Computed values

[r2SCAN+rVV10//rev-vdW-DF2] cyclo[CH2CH2CH2CH2CH2CH2]* → cyclo[CH2CH2CH2CH2CH2CH]* + H* on C54-type TiSi2(111) with Si termination (remark: not checked against measurements): reaction energy relative to isolated adsorbed species, without coadsorbate interactions = 0.03 eV
[rev-vdW-DF2//r2SCAN+rVV10] amorphous Al2O3 with 7.2 OH/nm², reaction HfCp(OMe)3 → Hf(C5H5)(OMe)2* + OMe* (HfCp(OMe)3 = (cyclopentadienyl)trimethoxohafnium), A = 1.11 nm² per cell (remark: not checked against measurements; one patch of a glass that a learned potential made; the slab has a lower form): adsorbed-product state energy with respect to the isolated reactants = -1.27 eV
[r2SCAN+rVV10//rev-vdW-DF2] the reaction cyclo[C(CCH2)CHCHCHCH]* → cyclo[C(CCH)CHCHCHCH]* + H* on Al/Ir-terminated IrAl(110) (remark: not checked against measurements): reaction energy relative to isolated adsorbed species, without coadsorbate interactions = -0.05 eV
[rev-vdW-DF2] the reaction SiI3OC(CH3)(CHC(CH3)(O))* → acac* + SiI3* on Si-terminated PtSi(011) (axes b < a < c), acac: acetylacetonate (remark: not checked against measurements; a lower, chelated state may have been missed; a pose with a barely broken bond is lower): reaction energy relative to isolated adsorbed species, without coadsorbate interactions = -0.28 eV
[rev-vdW-DF2] CH3NC + O → CH2NC + OH reaction with all species adsorbed on Ni(111) (remark: not checked against measurements): reaction energy relative to isolated adsorbed species, without coadsorbate interactions = 0.62 eV
[r2SCAN+rVV10//rev-vdW-DF2] SiH2OH(ads) → SiHOH(ads) + H(ads) on Si-terminated Mo3Si(110) (remark: not checked against measurements): reaction energy relative to isolated adsorbed species, without coadsorbate interactions = 0.13 eV
[RPBE//rev-vdW-DF2] the reaction CH2* + O* → CH* + OH* on Ru(0001) (remark: not checked against measurements): reaction energy relative to isolated adsorbed species, without coadsorbate interactions = 0.12 eV
[r2SCAN+rVV10//rev-vdW-DF2] the reaction HfCl2* → HfCl* + Cl* on Si-terminated HfSi(210) (axes b < c < a) (remark: this method puts whole depositions too far uphill): reaction energy relative to isolated adsorbed species, without coadsorbate interactions = 1.22 eV
[rev-vdW-DF2] dissociation of adsorbed CH2C into CHC* and H* on Si-terminated t-MoSi2(112) (tetragonal) (remark: not checked against measurements; the surface itself rearranges): reaction energy relative to isolated adsorbed species, without coadsorbate interactions = -0.09 eV
[optB88-vdW//rev-vdW-DF2] elementary step SiH2CH3* + * → SiHCH3* + H* on Cu(111) (remark: not checked against measurements): reaction energy relative to isolated adsorbed species, without coadsorbate interactions = 0.10 eV
[rev-vdW-DF2//r2SCAN+rVV10] otherwise H-covered Si(001)-2×1, reaction BCl3(g) → BCl2* + Cl* (dissociative adsorption) at the two atoms of one dimer (bare Ge and bare Ge), 2.36 nm² cell (remark: not checked against measurements): energy of reaction, from isolated reactants to product = -1.35 eV
[rev-vdW-DF2] the reaction Mo(PhEt)2* + O* → Mo(cyclo[C(CHCH3)CHCHCHCHCH])(PhEt)* + OH* on Mo(110), PhEt: ethylbenzene (remark: this method puts whole depositions too far uphill): reaction energy relative to isolated adsorbed species, without coadsorbate interactions = -2.42 eV
[rev-vdW-DF2] decomposition SiF2* → SiF* + F* over MnP-structured RhSi (011), Si termination, axes b < a < c (remark: not checked against measurements): reaction energy relative to isolated adsorbed species, without coadsorbate interactions = 0.12 eV
[r2SCAN+rVV10//rev-vdW-DF2] the reaction Ti(NH)F* → TiNF* + H* on N/Ti-terminated TiN(100) (remark: this method puts whole depositions too far uphill): reaction energy relative to isolated adsorbed species, without coadsorbate interactions = 0.92 eV
[rev-vdW-DF2//r2SCAN+rVV10] amorphous SiO2 with 4.1 OH/nm², reaction O-H* + SiMe3(NHSiMe3) → O-SiMe3* + SiMe3(NH2) (SiMe3(NHSiMe3) = hexamethyldisilazane), A = 1.45 nm² per cell (remark: not checked against measurements; one patch of a glass that a learned potential made; the reference surface relaxed to a lower form; the slab has a lower form): adsorbed-product state energy with respect to the isolated reactants = -1.32 eV, ΔE_rxn (separated reactants → separated products) = -0.74 eV, by-product desorption energy = 0.59 eV
[r2SCAN+rVV10] Si(001)-(2×1), bare except at the reaction site, reaction CH2* → CH* + H* (decomposition of an adsorbed fragment; the group's H moves to a surface Si atom that is bonded to its site) bridging neighbouring atoms of two dimers in one row (Si and Si), A = 2.36 nm² per surface cell (remark: not checked against measurements): reaction energy for forming the product at the most favorable site found = -0.26 eV
[r2SCAN+rVV10] bare tungsten(110), reaction [C3H8N]* + HfCl4 → Cl* + [C3H8N]HfCl3* at a full inhibitor layer of trimethylamine (bound by NMe3 → C3H8N* + ½ H2; 3.4 per nm²), A = 1.48 nm² per cell (remark: not checked against measurements; a product has no bond to the surface, and might desorb): adsorbed-product state energy with respect to the isolated reactants = -0.62 eV
[optB88-vdW//rev-vdW-DF2] AlHBr(ads) → AlH(ads) + Br(ads) on Al3Sc(111) with mixed Al/Sc termination (remark: this method puts whole depositions too far uphill): reaction energy relative to isolated adsorbed species, without coadsorbate interactions = -0.02 eV
[rev-vdW-DF2] dissociation of CH2CHCHC* into CHCHCHC* and H* on the Si-terminated TiSi(210) surface (lattice parameters b < c < a) (remark: not checked against measurements): reaction energy relative to isolated adsorbed species, without coadsorbate interactions = -0.40 eV
[RPBE//rev-vdW-DF2] AlHF2(ads) → AlF2(ads) + H(ads) on RhAl(110) with mixed Al/Rh termination (remark: this method puts whole depositions too far uphill): reaction energy relative to isolated adsorbed species, without coadsorbate interactions = 0.00 eV
[rev-vdW-DF2] hydrogen transfer to the surface (SiH4* → SiH3* + H*) on Si-terminated CoSi2(111) with an initial Si adatom density of 16.1 nm⁻², in-plane cell area 1.12 nm² (remark: not checked against measurements): reaction energy relative to isolated adsorbed species, without coadsorbate interactions = -0.90 eV
[RPBE//rev-vdW-DF2] the reaction cod* → cyclo[CCH2CH2CHCHCH2CH2CH]* + H* on Ir(111), cod: 1,5-cyclooctadiene (remark: not checked against measurements): reaction energy relative to isolated adsorbed species, without coadsorbate interactions = -0.35 eV
[rev-vdW-DF2//r2SCAN+rVV10] model native oxide of Cu: Cu2O(100), bridging OH coverage 5.6 per nm², reaction [C4H9S]* + MoCl5 → Cl* + [C4H9S]MoCl4 at a full inhibitor layer of butanethiol (bound by BuSH + OH* → C4H9S* + H2O; 5.6 per nm²), A = 1.43 nm² per cell (remark: not checked against measurements; a surface atom is drawn up, over an unknown barrier; other bonds change too): adsorbed-product state energy with respect to the isolated reactants = 1.33 eV, ΔE_rxn (separated reactants → separated products) = 0.25 eV
[r2SCAN+rVV10//rev-vdW-DF2] elementary step Rh(CH2CHCH2)(CO)2* + * → Rh(CH2CHCH)(CO)2* + H* on Rh(111) (remark: this method puts whole depositions too far uphill; the slab's lower magnetic state isn't used): reaction energy relative to isolated adsorbed species, without coadsorbate interactions = -0.32 eV
[optB88-vdW//rev-vdW-DF2] the reaction SiCl3CH3* → CH3* + SiCl3* on Si-terminated NiSi2(111) (remark: not checked against measurements): reaction energy relative to isolated adsorbed species, without coadsorbate interactions = -0.77 eV
[optB88-vdW//rev-vdW-DF2] the reaction CHC* → C2* + H* on Si-terminated TaSi2(10-12) (remark: not checked against measurements): reaction energy relative to isolated adsorbed species, without coadsorbate interactions = 0.81 eV
[rev-vdW-DF2] dissociation of adsorbed CH3C(CH2)N into adsorbed CH3CCH2 and adsorbed N on the N-terminated (10-11) surface of ε-TaN (remark: not checked against measurements): reaction energy relative to isolated adsorbed species, without coadsorbate interactions = -0.13 eV
[HSE06-D3(BJ)//r2SCAN+rVV10] H-covered AlN(000-1), reaction H* + H* → H2(g) (recombinative desorption) at two neighbouring top atoms (N-H and N-H), H on three top atoms in four, 1.00 nm² cell (remark: not checked against measurements; the path was followed in a higher electronic state): E_rxn, adsorbed final state, no desorption = 5.10 eV, product desorption energy = 0.08 eV
[optB88-vdW//rev-vdW-DF2] dissociation of adsorbed AlH2(N(CH3)2) into adsorbed AlH2 and adsorbed N(CH3)2 on Al-terminated Al3Ti(110) (remark: this method puts whole depositions too far uphill): reaction energy relative to isolated adsorbed species, without coadsorbate interactions = 0.31 eV
[r2SCAN+rVV10//rev-vdW-DF2] reaction CHC* → CH* + C* on Si-terminated ZrSi2(021) (axes c < a < b) (remark: not checked against measurements): reaction energy relative to isolated adsorbed species, without coadsorbate interactions = -0.84 eV
[r2SCAN+rVV10//rev-vdW-DF2] surface reaction Mo(NH2)(CO)4(ads) → Mo(NH)(CO)4(ads) + H(ads) on the Mo/N-terminated (001) plane of β-Mo2N (remark: this method puts whole depositions too far uphill): reaction energy relative to isolated adsorbed species, without coadsorbate interactions = 0.01 eV
[rev-vdW-DF2//r2SCAN+rVV10] amorphous InGaZnO4 with 6.9 OH per nm², etch step HCl(g) → Cl (held as an anion, near the surface but with no covalent bond to it) + H (on 1 O) (HCl splitting its H-Cl bond, starting over Ga and O), 1.16 nm² cell (remark: not checked against measurements; one patch of a glass that a learned potential made; the surface is metastable, as it has a lower form): reaction energy referenced to the separated reactants = -0.95 eV